Computed values

* Ge6SnSe8 (R-3), two-dimensional structure, 1 ML: DFT (LDA) hole mass (harmonic mean over directions) 0.473 m_e
* Pb6Ca4As6O24BrCl (P-3): DFT (PBEsol) hole mass (harmonic mean over directions) 1.355 m_e, shear modulus (Hill average) 27.25 GPa, Young's modulus (Hill average) 71.60 GPa, highest zone-centre vibration of the computed cell 867.1 cm⁻¹, energy of mixing from Ca2Pb3As3O12Cl and Ca2Pb3As3O12Br in the P63/m structure 0.110 meV/atom, Poisson's ratio (Hill average) 0.314
* InGa2Te2Se (Cm), sheet, 2 layers: rev-vdW-DF2 hole mass (harmonic mean over directions) 0.486 m_e
* SnCl2 (C2/m), sheet, 2 layers: DFT (LDA) hole mass (harmonic mean over directions) 2.148 m_e